DFT results

DFT (r2SCAN) run on YTiNbO6 (P21/m) finished: high-frequency dielectric constant = 5.34, frequency of the lowest-lying optical mode = -124 cm-1, frequency of the highest optical mode at the Γ point (LO–TO splitting included) = 874 cm-1